Calculated properties

Si:P (20 nm, 1×10²⁰ cm⁻³) on Si:B (1×10¹⁸ cm⁻³) annealed for 0.1 s at 1250 °C was studied in PBEsol, where its Rsh equals 470 Ω/sq and its active dopant conc. (surface) equals 8.78 10¹⁹ cm⁻³.